DFT results

| formula | symmetry | case | method | remark | result |
|---|---|---|---|---|---|
| Mg(NH3)2Cl2 | Imma | - | r²SCAN+rVV10 | - | cv at 298 K 1.17 J/g·K |
| LiH3Se2O6 | Pc | - | r²SCAN | - | optical dielectric constant 2.97; ionic permittivity 4.13; refr. index 1.72; refractive index anisotropy (Δn) 0.055; sub-bandgap reflectance 0.071; electronic contribution to the polarizability 12.3 Å³ per formula unit |
| MnFeP2O8 | Pmn21 | - | r²SCAN+U and HSE06 | - | frequency of the highest polar LO mode 1226 1/cm |
| double perovskite NiSr2TeO6 | C2/m | - | r²SCAN+U and HSE06 | - | low-frequency dielectric constant 14 |
| InS | I4/mmm | sulfur 2p core state, reference: 2H-TaS2, in space group 194 | r²SCAN | - | binding energy below the valence band edge 161.11 eV; chemical shift of the core level 0.30 eV; initial-state core-level shift 0.19 eV; relaxation contribution to the binding energy shift 0.11 eV |
| Nd4O4Se3 | Amm2 | - | r²SCAN | - | position of the strongest infrared absorption band 336 1/cm; integrated IR intensity (strongest peak) 2299 km/mol; total IR intensity 8020 km/mol; frequency of the highest polar LO mode 524 1/cm |
| smirnite (Bi2O5Te) | - | conduction electrons | r²SCAN+SOC | - | Seebeck coefficient S at T = 600 K and doping concentration 1e+18 cm⁻³ -573 uV/K; Seebeck coefficient S at T = 600 K and doping concentration 1e+19 cm⁻³ -375 uV/K; Seebeck coefficient S at T = 600 K and doping concentration 1e+20 cm⁻³ -182 uV/K; Seebeck coefficient S at T = 600 K and doping concentration 1e+21 cm⁻³ -18 uV/K |
| PbPt5Si | P4/mmm | - | r²SCAN+SOC | The undoped crystal's own electrons and holes change the coefficient by 10 μV/K or more up to 10²¹ per cm³ at 300 K, up to 10²¹ at 600 K and up to 10²¹ at 900 K, and the second set's often at heavier doping and lower temperature too. Those values, of which some even have their sign reversed, hang on the overlap, and on giving electrons and holes the same relaxation time. HSE06 gives these bands no gap | undoped electrical conductivity over relaxation time along the a axis at 300 K 110 ×10¹⁸ per Ω m s; undoped electrical conductivity over relaxation time along the a axis at 600 K 110 ×10¹⁸ per Ω m s; undoped electrical conductivity over relaxation time along the a axis at 900 K 110 ×10¹⁸ per Ω m s; ratio of c-axis electrical conductivity to relaxation time at 300 K without doping 170 ×10¹⁸ per Ω m s; ratio of c-axis electrical conductivity to relaxation time at 600 K without doping 170 ×10¹⁸ per Ω m s; ratio of c-axis electrical conductivity to relaxation time at 900 K without doping 170 ×10¹⁸ per Ω m s |